Computed values

compound	symmetry	case	method	remark	result
trigonal CsNaPH	P3m1	-	GGA-PBEsol	-	elastic constant C13 8.17 GPa; elastic constant C33 19.89 GPa; elastic constant C44 8.61 GPa; Poisson's ratio (Hill average) 0.254
tetragonal YNb₂Ru₃	P4/mmm	-	PET-OMAD-S (machine-learned potential)	-	volume 17 Å³ per atom
tetragonal Ca₂Pd₃AgSb₄	P-4m2	-	r²SCAN	-	density of states within about 0.4 eV of the Fermi level 0.374 states/eV per atom
tetragonal ZrFeNiSi₂	I-4m2	neutral Ni-on-Zr antisite, 25-atom simulation cell	r²SCAN	-	density of states within about 0.4 eV of the Fermi level 0.572 states/eV per atom
rhombohedral Bi₂AsSe	R-3m	-	r²SCAN	-	density of states within about 0.2 eV of the Fermi level 0.527 states/eV per atom; mean Fermi velocity 8.973 10⁵ m/s
tetragonal Ca₂Cu₄GaSi₃	P-4m2	neutral Ca-on-Cu antisite (site 1 of 3), relative to the pure elements, supercell of 30 atoms	mBEEF	doubtful: it includes the strain energy of another functional's geometry	formation energy 2.3 eV
monoclinic W₃Se₅S	Cm	-	r2SCAN+D3(BJ)	-	volume 20 Å³ per atom
trigonal La₃Rh₉P₂	P-3m1	As incorporated on the P sublattice, substituted fraction x = 1/4	GGA-PBEsol	-	density of states within about 0.4 eV of the Fermi level 0.600 states/eV per atom